First-principles data

crystal	symmetry	functional	modulus of rigidity (G) [GPa]	Young's modulus (Y) [GPa]
rock-salt EuTe	Fm-3m	r2SCAN meta-GGA	25.3	61
Ge5P4	C2/m, monoclinic	r2SCAN meta-GGA	20	47
ThPa8Co6	R-3, rhombohedral	r2SCAN meta-GGA	24	69
Ti4CN3	Pm-3m	r2SCAN meta-GGA	211	509
HoMoBS	P63mc, hexagonal	DFT (PBE)	79	199
Eu3InO	Pm-3m, cubic	r2SCAN meta-GGA	30	75
TaB	I41/amd, tetragonal	DFT (PBE)	201	489
Pt2Sn3	P63/mmc, hexagonal	r2SCAN meta-GGA	35	96
GdPt8Sn	Amm2, orthorhombic	r2SCAN meta-GGA	59	163
Sc3OsC4	Immm, orthorhombic	r2SCAN meta-GGA	127.5	316
schiavinatoite (NbBO4)	-	r2SCAN+U	158	399
CaBe2N2	I4/mcm	r2SCAN meta-GGA	70	176